DFT results

Calculations on cubic CoSbSe in P2₁3 with r²SCAN yield a gap slope with pressure of 2.5 meV/GPa, a computed gap slope with log volume of -0.28 eV, a computed least direct gap slope with log volume of -0.10 eV and a hydrostatic bulk modulus of 110 GPa.
With r²SCAN, we obtain for triclinic lithium niobium oxide Li₇Nb₈O₂₄ in P1 a gap slope with pressure of -6.8 meV/GPa, a computed gap slope with log volume of 0.74 eV and a hydrostatic bulk modulus of 109 GPa.
With r²SCAN+rVV10, we obtain for Bi2Ge2S5 in P-3m1 a gap slope with pressure of -71.1 meV/GPa, a computed gap slope with log volume of 2.79 eV, a computed least direct gap slope with log volume of 3.72 eV and a hydrostatic bulk modulus of 39.3 GPa.
With r²SCAN, we obtain for orthorhombic AgO₂F in C222₁ a gap slope with pressure of 30.3 meV/GPa, a computed gap slope with log volume of -0.68 eV, a log moment slope with log volume of 1.08 and a hydrostatic bulk modulus of 22.6 GPa.
Calculations on AgCrP2S6 in P2/c with r²SCAN+rVV10 yield a gap slope with pressure of -47.7 meV/GPa, a computed gap slope with log volume of 1.25 eV, a computed least direct gap slope with log volume of 0.62 eV, a log moment slope with log volume of 0.14 and a hydrostatic bulk modulus of 26.2 GPa.
With r²SCAN, we obtain for orthorhombic Mg₂GeO₄ in Fddd a gap slope with pressure of 30.4 meV/GPa, a computed gap slope with log volume of -3.62 eV, a computed least direct gap slope with log volume of -3.17 eV and a hydrostatic bulk modulus of 119 GPa. In the lab, Mg2GeO4 (olivine, Pnma) shows a bulk modulus of 120 GPa (single crystal, 298 K, adiabatic).
With r²SCAN+U+rVV10, we obtain for Co(H2PO4)2·2H2O in P21/c a gap slope with pressure of -12.6 meV/GPa, a computed gap slope with log volume of 0.60 eV, a computed least direct gap slope with log volume of 0.60 eV, a log moment slope with log volume of 0.00 and a hydrostatic bulk modulus of 47.8 GPa.
With r²SCAN, we obtain for Sr2YCu2GaO7 in Ima2 a gap slope with pressure of 0.9 meV/GPa, a computed gap slope with log volume of -0.11 eV, a computed least direct gap slope with log volume of -0.40 eV, a log moment slope with log volume of 0.22 and a hydrostatic bulk modulus of 124 GPa.
With r²SCAN+U, we obtain for FeO in C2/c a gap slope with pressure of 26.9 meV/GPa, a computed gap slope with log volume of -4.27 eV, a computed least direct gap slope with log volume of -4.37 eV, a log moment slope with log volume of 0.10 and a hydrostatic bulk modulus of 159 GPa. In the lab, FeO (NaCl type, Fm-3m) shows a bulk modulus of 153 GPa.
With r²SCAN+rVV10, we obtain for orthorhombic barium iron sulfide Ba₂FeS₃ in Pnma a gap slope with pressure of -13.4 meV/GPa, a computed gap slope with log volume of 0.68 eV, a computed least direct gap slope with log volume of 0.57 eV, a log moment slope with log volume of 0.16 and a hydrostatic bulk modulus of 50.5 GPa.
With r²SCAN, we obtain for triclinic LaBi₆O₂₀P₄ in P1̄ a gap slope with pressure of -5.2 meV/GPa, a computed gap slope with log volume of 0.36 eV, a computed least direct gap slope with log volume of -0.38 eV and a hydrostatic bulk modulus of 70.0 GPa.
Calculations on Sc(NH3)Cl3 in P-1 with r²SCAN+rVV10 yield a gap slope with pressure of -130 meV/GPa, a computed gap slope with log volume of 2.07 eV, a computed least direct gap slope with log volume of 2.03 eV and a hydrostatic bulk modulus of 15.9 GPa.